Computed values

crystal & symmetry & case & method & remark & rigid-block cohesive strength estimated at the separation of maximum traction in r2SCAN [GPa] \\
\hline
AlSb & F-43m & cleavage on the (100) plane, cut between atomic planes 1.54 Å apart, with Al outermost on one side and Sb on the other & r2SCAN+rVV10 on r2SCAN geometries & not checked against measurements & 21.0 \\